HSE run on zinc-blende GaAs (F-43m), interstitial He, in the lowest form on its migration path (remark: the same calculation in r2SCAN missed its lab check) finished: isotropic principal value of the elastic dipole (positive if it expands the crystal) (charge 0) = 1.9 eV
r²SCAN run on B1 tantalum carbide, He interstitial, at the global minimum of its migration energy profile (remark: not checked against measurements) finished: isotropic principal value of the elastic dipole (positive if it expands the crystal) = 12.0 eV
DD-r²SCAN run on B1 magnesium oxide, H–Sc complex (Hᵢ–Sc_Mg), most stable geometry for each charge state (remark: not checked against measurements) finished: isotropic principal value of the elastic dipole (positive if it expands the crystal) (charge 0) = 12.7 eV
GGA-PBEsol run on cubic BAs (F-43m), interstitial K, in the lowest form on its migration path (remark: not checked against measurements) finished: isotropic principal value of the elastic dipole (positive if it expands the crystal) (charge +1, Fermi level at the valence band top) = 26.3 eV
r²SCAN run on B3 aluminum arsenide, Si interstitial, at the global minimum of its migration energy profile (remark: not checked against measurements) finished: isotropic principal value of the elastic dipole (positive if it expands the crystal) (charge +2, Fermi level at the valence band top) = 5.9 eV
HSE run on 3C-gallium phosphide, Ge interstitial, at the global minimum of its migration energy profile (remark: a rival form or path lies close; not checked against measurements) finished: isotropic principal value of the elastic dipole (positive if it expands the crystal) (charge +2, Fermi level at the valence band top) = 13.8 eV
GGA-PBEsol run on rock-salt zirconium nitride (Fm3̄m, no. 225), Co substituting for Zr (remark: not checked against measurements) finished: isotropic principal value of the elastic dipole (positive if it expands the crystal) = -6.3 eV
HSE run on zinc-blende InP (F-43m), Ru on In's site, in its lowest form at each charge finished: isotropic principal value of the elastic dipole (positive if it expands the crystal) (charge +1, Fermi level at the valence band top) = -7.0 eV
HSE run on boron nitride (F4̄3m, no. 216), Ni interstitial, at the global minimum of its migration energy profile (remark: a rival form or path lies close; not checked against measurements) finished: isotropic principal value of the elastic dipole (positive if it expands the crystal) (charge +2, Fermi level at the valence band top) = 35.4 eV
RPBE run on cobalt (Fm3̄m, no. 225), Ag at a substitutional site (remark: this method missed its lab check) finished: isotropic principal value of the elastic dipole (positive if it expands the crystal) = 8.4 eV
DD-r²SCAN run on ZnTe (F-43m), Ge on Zn's site, in its lowest form at each charge (remark: not checked against measurements) finished: isotropic principal value of the elastic dipole (positive if it expands the crystal) (charge 0) = 5.5 eV
GGA-PBEsol run on rock-salt TiC (Fm-3m), Li on Ti's site (remark: not checked against measurements) finished: isotropic principal value of the elastic dipole (positive if it expands the crystal) = 0.9 eV
DD-r²SCAN run on sphalerite zinc selenide, Ti substituting for Zn, most stable geometry for each charge state (remark: not checked against measurements) finished: isotropic principal value of the elastic dipole (positive if it expands the crystal) (charge 0) = 3.8 eV